HSE06 ΔSCF on r2SCAN+rVV10 geometries gives a C atom (bonded to H, N and C; one of 2 alike) of gaseous 1,4-di-tert-butyl-1,4-diazabutadiene (tBu-dad) (molecule in vacuo) a core-level C 1s binding energy (from the vacuum level, calibrated to one measured line) of 291.25 eV and a core-level C 1s binding-energy shift (relative to C bonded to 4 H in gaseous CH4) of 0.41 eV.